PBEsol predicts that Pd2Ni4ZnCd5 (I4/mmm) (at 6 GPa) has a D(E) averaged from about 0.4 eV below to about 0.4 eV above E$_F$ of 0.393 states/eV per atom.